First-principles data

Al1 Ge1 Ni2 (P4/mmm) / DFT-PBEsol (remark: doubtful: the cell and its end members may not have kept one structure) / energy relative to the composition-weighted average of NiAl and NiGe in their Pm-3m forms: -16.15 meV/atom